| formula | space group | case | functional | remark | result | measured |
|---|---|---|---|---|---|---|
| Cs6OCl4 | R-3c | - | DFT (PBEsol) | - | calculated band gap 2.3 eV | - |
| InGaZnO4 (indium gallium zinc oxide) | R3m | - | r2SCAN+D3(BJ) | - | enthalpy of formation -1.9 eV per atom | - |
| ScSbSe2Te | R3m | isolated sheet, layer number N = 1 | SCAN | doubtful: it includes the strain energy of another functional's geometry | enthalpy of formation -0.8 eV per atom | - |
| ordered WS0.25Se1.75 | P3m1 | neutral antisite Se on the W sublattice (site 1 of 4), calculated in a cell of 36 atoms | PBE+D3(BJ) | - | average outward displacement of the defect's nearest neighbors 0.126 Å; greatest distance moved by any host atom 0.202 Å | - |
| ordered Ga0.2Al0.8P | R3m | (11-20)-oriented surface, 3.9 Å thick film | PBE+D4 | - | VBM depth below vacuum 6.2 eV | - |
| CuAu-ordered Al0.5Ga0.5As | P-4m2 | - | DFT (PBEsol) | - | crystallographic density Dx 4.487 g/cm^3; average distance from each atom to its closest neighbor 2.456 Å; mean separation ⟨d⟩ between gallium and its 4 closest neighbors 2.456 Å; mean separation ⟨d⟩ between aluminum and its 4 closest neighbors 2.456 Å | - |
| Al2GaPAs2 | I-4m2 | - | PBE+D3(BJ) | doubtful | effective mass of electrons 0.22 m₀ | - |
| AuAg3 | P63/mmc | (0001) surface, 11.8 Å film | DFT (PBEsol) | doubtful | DOS within ~0.2 eV of EF 0.378 states/eV per atom | - |
| ordered Hg0.6Zn0.4Se0.2Te0.8 | Cm | neutral Cu at an interstitial site, calculated in a cell of 30 atoms | DFT (PBEsol) | - | calculated energy of the lowest unoccupied state relative to the highest occupied state 0.000 eV | - |
| ordered Ta0.75Nb0.25S2 | P-3m1 | - | optB88-vdW | doubtful: it includes the strain energy of another functional's geometry | enthalpy of formation -1.3 eV per atom | - |
| zinc blende Si0.5Ge0.5 | F-43m | (110)-oriented surface, film thickness: 17.7 Å, termination: H | DFT (PBE) | - | VBM depth below vacuum 4.5 eV | - |
| FePtNi | P3m1 | - | DFT-LDA | - | net magnetization 1.2 μ_B/atom | - |
| ordered Ge0.375Si0.625 | R3m | neutral Ge interstitial, Si-rich case, periodic cell with 32 atoms | DFT (PBE) | doubtful | defect formation enthalpy ΔHf 3.3 eV | - |
| AlBN2 | - | (11-20)-oriented slab, roughly 7 Å in thickness, a {110} face of the cubic parent, outermost aluminum substituted with scandium | HSE03 | - | calculated band gap 2.2 eV | - |
| KFeSe2 | C2/c | (001) surface, 10.4 Å film | DFT-LDA | not the ground state | work function 4.6 eV | - |
| Ga4NP3 | P-4m2 | neutral antisite P on the N sublattice, calculated in a cell of 32 atoms | HSE06 hybrid DFT | - | calculated maximum gap around the Fermi energy 1.432 eV; calculated energy of the lowest unoccupied state relative to the highest occupied state 1.432 eV | - |
| WTaTe4 | P-6m2 | - | revTPSS | doubtful: the average over energy may be far from the value at the Fermi level itself, and can even change the other way | DOS within ~0.4 eV of EF 0.438 states/eV per atom | - |
| NaLiTaNbO6 | R3 | - | DFT (PBEsol) | - | effective mass of electrons 1.15 m₀ | - |
| AlInCO | P3m1 | (11-20)-oriented surface, 8.5 Å thick film | DFT (PBEsol) | - | work function 4.4 eV | - |
| AlInN2 | Cm | - | HSE06@PBE | - | calculated band gap 2.5 eV | Al0.5In0.5N (alloy, wurtzite, P63mc): optical gap = 2.56 eV (film, sputtered on sapphire, degenerate n-type 10^20-10^21 cm-3, Burstein-Moss shifted) |
| Sc2Ge2Te5 | P-3m1 | neutral Sc-site vacancy, calculated in a cell of 36 atoms | HSE06 hybrid DFT | doubtful: a missing or small moment may come from starting with too little spin, or none | calculated maximum gap around the Fermi energy 0.829 eV; calculated energy of the lowest unoccupied state relative to the highest occupied state 0.000 eV; total magnetization of the cell 0.000 μ_B; maximum local spin moment 0.000 μ_B | - |
| rhombohedral elemental antimony | R-3m | (0001)-oriented surface, 11.0 Å thick film | DFT (PBE) | doubtful: it includes the strain energy of another functional's geometry | γ_surf 0.1 J/m² | - |
| CuAgTi4 | P4/mmm | (110)-oriented surface, 8.2 Å thick film | CHGNet 0.3.0 (machine-learned potential) | - | γ_surf 1.2 J/m² | - |
| AlSc2B5N8 | Cm | - | DFT (PBEsol) | - | V/N 9 Å³ per atom | - |
| ilmenite cadmium metastannate | - | - | DFT (PBEsol) | - | a-axis lattice constant 5.482 Å; c-axis length 14.96 Å; crystallographic density Dx 7.144 g/cm^3; average distance from each atom to its closest neighbor 2.091 Å; min. internuclear distance 2.059 Å | a = 5.454, c = 14.968 Å (ilmenite); CdSnO3 (perovskite type, Pnma): density = 7.615 g/cm³ (X-ray cell volume) |
| FeMn3Te4 | P-3m1 | - | optB88-vdW | - | DOS within ~0.2 eV of EF 0.752 states/eV per atom; spin polarization near the Fermi level -6.94 %; maximum local spin moment 3.498 μ_B | - |
| δ-molybdenum mononitride | P6_3mc | neutral N-site vacancy (site 2 of 2), N-rich case, periodic cell with 32 atoms | SevenNet-0 (machine-learned potential) | - | defect formation enthalpy ΔHf 1.5 eV | - |
| ordered AlP0.5As0.5 | P3m1 | substitutional Hg on the Al site (next to 3 As and 1 P), 1-in-18 replacement | DFT (PBEsol) | - | a-axis lattice constant 3.935 Å; c-axis length 6.531 Å; average distance from the impurity site to the 4 nearest atoms 2.572 Å; change in cell volume per atom 0.883 % | - |
| tetragonal SiS2 | I-42d | (110) surface, 13.3 Å film | DFT (PBE) | - | calculated band gap 2.4 eV | - |
| FeAsS (iron arsenide sulfide) | P2_1/c | (010)-oriented surface, 14.0 Å thick film | PET-OMat-S (machine-learned potential) | - | γ_surf 1.0 J/m² | - |
| L10 NiCu | - | - | WC | doubtful | DOS within ~0.4 eV of EF 1.173 states/eV per atom; spin polarization near the Fermi level -16.68 %; maximum local spin moment 0.146 μ_B | - |
| Ti4CN | Cmmm | (100)-oriented surface, 14.1 Å thick film | DFT (PBE) | - | DOS within ~0.2 eV of EF 0.802 states/eV per atom | - |